Compound, Symmetry, Case, Functional, Remark, Result
Ca₅Mg₄V₆O₂₄, I4₁22, "ion: Cu, by: interstitial, directions: 1", "a search for hops corrected in HSE06 (with a learned potential, which alone relaxed some or all structures)", -, "migration barrier for interstitial Cu along the easiest path, by HSE06 3.12 eV"
AgAlGe₂S₄, P2₁/c, -, r²SCAN+rVV10, -, bulk modulus 40 GPa
Ce7Y2Pt2Pa2O24, Cm, (112) surface, DFT (r2SCAN), with the H2O split, adsorption energy of H2O on a metal or metalloid ion -1.84 eV; adsorption energy of H2O on a metal or metalloid ion less that of NH3 0.53 eV
SrRh₂P₄, I4/mmm, (321) slab, DFT (r2SCAN), -, work function 4.0 eV
Rb₄Ir₄Pt₄Ge₃SiAs₄, P4mm, -, DFT (r2SCAN), -, net moment 0.0 μB per atom
K₃GeTe₃, C2/c, -, r²SCAN+rVV10, -, bulk modulus 13 GPa
Ta3AuC2As, P21/m, -, DFT (PBEsol), -, volume 14 Å³ per atom
Hf₄WC₅, P6₃/mmc, (101̄0) slab, DFT (r2SCAN), -, work function 4.0 eV
Ba5Hf4TaN10, P4/n, -, r²SCAN+rVV10, -, density 8.17 g/cm³; cohesive energy 6.27 eV/atom; states at Fermi level 0.19 per eV per atom
HfMoO₅, Pnma, -, DFT (r2SCAN), -, bulk modulus 36 GPa
Nb₄MoS₄, I4/m, -, DFT (r2SCAN), -, energy of formation -0.9 eV per atom
PdNb₇S₁₆, Pmma, -, r²SCAN+rVV10, the magnetic order is undecided, net moment 0.0 μB per atom
YbCN₂, R3̄m, (101̄7) slab, DFT (r2SCAN), perhaps lowered by a distortion, surface energy 1.3 J/m²
MgNb₃O₆, P6₃22, -, DFT (r2SCAN), with most of the surface rearranged, mean surface energy of the equilibrium shape 1.40 J/m²; share of the equilibrium shape on its main form of face 45 %; flatness of the equilibrium shape 1.25; elongation of the equilibrium shape 1; sphericity of the equilibrium shape 0.94; formation energy of a 5 nm particle -2.578 eV per atom
Na₃LiDy₄Pd₂₄O₃₂, Imm2, -, hybrid DFT (HSE06), -, volume 12 Å³ per atom
BaSrZrWO₄N₂, Cc, -, hybrid DFT (HSE06), -, computed band gap 2.2 eV